DFT results

r2SCAN on r2SCAN+rVV10 geometries run on bare Ru(0001) slab, O atom (bonded to C; one of 3 alike) of intact adsorbed W(CO)6, coverage = 0.99/nm2 (remark: at best metastable, as a reacted form is lower; a charge-transfer final state, so the main line may lie higher) finished: Bader charge of O with the core hole (hole charge included) = -0.72 e, change in adsorbate Bader electron population from the ground state to the core-hole state (overestimates electron transfer) = 0.88
DFT-r2SCAN run on beta-gallium(III) oxide (C2/m), (v_Ga + Ge_Ga) complex, charge -2, on the Ga site with 4 O at 1.84 to 1.87 Å, atom: O with 2 Ga at 1.84 to 1.93 Å and 1 Ge at 1.94 Å, 1.8 Å from the defect finished: ground-state Bader charge of O = -1.29 e, change in O Bader charge relative to the perfect crystal = 0.01 e
DFT-r2SCAN run on α-quartz SiO2 (P3221), Zr on Si's site next to interstitial O, charge 0 finished: O Bader charge (one atom, 1.0 Å from the defect center) = -0.61 e, O Bader charge (one atom, 1.6 Å from the defect center) = -0.89 e, O Bader charge (one atom, 2.2 Å from the defect center) = -1.43 e, mean Bader charge per atom for 2 O atoms lying 2.6 Å from the defect center = -1.45 e, Si Bader charge (one atom, 2.7 Å from the defect center) = 3.22 e, Si Bader charge (one atom, 2.9 Å from the defect center) = 3.22 e
DFT-r2SCAN run on rutile tin dioxide, (Nb_Sn + In_Sn) complex, charge 0, atom: O with 1 Nb at 1.91 Å, 1 Sn at 2.08 Å and 1 In at 2.25 Å, 1.9 Å from the defect finished: ground-state Bader charge of O = -1.21 e, change in O Bader charge relative to the perfect crystal = 0.08 e
r2SCAN on r2SCAN+rVV10 geometries run on hydroxylated wz-ZnO(0001) (5.6 μ-OH nm⁻²), surface O atom (bonded to H and 2 Zn; accepting an H bond from O; 0.1 Å above the adsorbate-free surface's top heavy atom) beside reacted HF (split into F (on Zn) and H (on O)), coverage = 0.92/nm2 (remark: the slab has an unscreened polarization field; other products may be lower) finished: ground-state Bader charge of O = -1.30 e, Bader charge of O with the core hole (hole charge included) = -0.81 e
r2SCAN on r2SCAN+rVV10 geometries run on hydroxylated monoclinic HfO₂(1̄11) surface (2.3 terminal OH/nm², 2.3 bridging OH/nm²), O atom (in C6H18HfN3O3; bonded to C, O and Hf) of the adsorbed product of the step O-Hf(NMe2)3* + O3 → O-Hf(NMe2)2(NMeCH2-OOOH)* (earlier: Hf(NMe2)4 binds at O-H and loses NMe2 as HNMe2), coverage = 0.76/nm2 (remark: the product may have lower forms) finished: ground-state Bader charge of O = -0.69 e
r2SCAN on r2SCAN+rVV10 geometries run on amorphous InGaZnO₄ surface at a coverage of 6.9 OH per nm², surface O atom (bonded to H and Ga, and to Ga of the adsorbate; donating an H bond to O; level with the adsorbate-free surface's top heavy atom) beside intact adsorbed GaMe3, coverage = 0.86/nm2 (remark: one small patch, and a learned potential made the glass; the surface is metastable, as it has a lower form; at best metastable, as a reacted form is lower) finished: ground-state Bader charge of O = -1.31 e, Bader charge of O with the core hole (hole charge included) = -0.81 e
r2SCAN on r2SCAN+rVV10 geometries run on chlorinated α-Al2O3(0001), with 5.1 terminal Cl and 5.1 bridging OH per nm², surface O atom (bonded to H and 3 Al; 2.6 Å below the surface's top heavy atom; one of 7 alike) finished: ground-state Bader charge of O = -1.53 e, Bader charge of O with the core hole (hole charge included) = -0.95 e
r2SCAN on r2SCAN+rVV10 geometries run on NH₂/NH-terminated a-Si₃N₄ (4.3 NH₂ nm⁻², 4.3 NH nm⁻²), O atom (in C2F3O2; bonded to C, and to Si of the surface) of reacted CF3COOH (split into C2F3O2 (on Si) and H (on N)), coverage = 0.86/nm2 (remark: one small patch, and a learned potential made the glass; the surface is metastable, as it has a lower form; other products may be lower) finished: ground-state Bader charge of O = -1.37 e, Bader charge of O with the core hole (hole charge included) = -0.79 e, change in adsorbate Bader electron population from the ground state to the core-hole state (overestimates electron transfer) = 0.15
DFT-r2SCAN run on monoclinic ZrO₂(010) sandwiched between TiN(001) electrodes with an excess of 5.5 O atoms/nm², O atom (bonded to 1 Ti at 1.98 Å and 2 Zr at 2.08 to 2.17 Å; 0.9 Å from the defect's centre; 2.0 Å into the monoclinic ZrO2(010) from the electrode's outer plane) at an O vacancy (2.0 Å into the monoclinic ZrO2(010) from the electrode's outer plane) in a stack (remark: one small model of the interface; includes a wider rearrangement of the stack; atoms move off their sites; the defect has rebonded away from its first site) finished: ground-state Bader charge of O = -1.32 e, screening charge (electrons gained) on the core-hole atom in bands within roughly 1 eV of E_F = 0.00
r2SCAN on r2SCAN+rVV10 geometries run on bare anatase-phase TiO₂ (101) substrate, surface O atom (bonded to 3 Ti; 2.4 Å below the surface's top heavy atom; one of 6 alike) finished: ground-state Bader charge of O = -1.13 e, Bader charge of O with the core hole (hole charge included) = -0.73 e
DFT-r2SCAN run on HfZrO4 (Pc), vacancy of Zr, polar orthorhombic phase, Hf and Zr in alternate (001) planes, charge -2 finished: O Bader charge (one atom, 1.7 Å from the defect center) = -0.63 e, O Bader charge (one atom, 2.1 Å from the defect center) = -0.77 e, O Bader charge (one atom, 2.3 Å from the defect center) = -1.25 e, mean Bader charge per atom for 2 O atoms lying 2.4 Å from the defect center = -1.27 e, mean Bader charge per atom for 2 O atoms lying 2.5 Å from the defect center = -1.24 e, O Bader charge (one atom, 3.2 Å from the defect center) = -1.32 e